{"compound": "Sn(BF4)2", "space_group": "I-4", "method": "HSE06+D3", "calculated least direct gap [eV]": 6.88, "density [g/cm³]": 3.33, "energy above competing phases [meV/atom]": 9}